We ran BLYP on monoclinic YScC3N6 (space group Cm) and found that its heat of formation is -0.91 eV atom⁻¹. When Ni2Ge3O8 (space group C2/m) is calculated with GGA-PBEsol, the elastic Debye temperature θ_D is 548.1 K. We ran r²SCAN on the rhombohedral V2S3 (11-20) surface (space group R-3c) (11.2 Å thick film) (remark: doubtful: the cells may be in different spin or electronic states, so their differences needn't come from the stated change) and found that its work function Φ is 5.37 eV. When the point defect I_Te (site 3 of 6) in a sheet of SnSb3Te6 (site fraction 1/12) is calculated with vdW-DF-cx (remark: doubtful), the density of electronic states g(E) within roughly 0.4 eV on either side of the Fermi level is 0.349 states/eV per atom.